First-principles data

Q: What does LAK on r²SCAN geometries give for an O atom (bonded to 1 In, 1 Ga and 1 Zn; 2.76 Å from the defect) at an O vacancy holding two H (charge 0; as two H on metals; the missing O was bonded to 2 In, 1 Ga and 1 Zn; nearest metals Ga at 1.8 Å, In at 2.2 Å, In at 2.3 Å, Zn at 2.3 Å and In at 3.6 Å) in amorphous InGaZnO4 (cooled at 270 K/ps) (remark: such values missed their lab check; a learned potential made the glass)?
A: The oxygen-17 quadrupolar coupling C_Q is -2.40 MHz.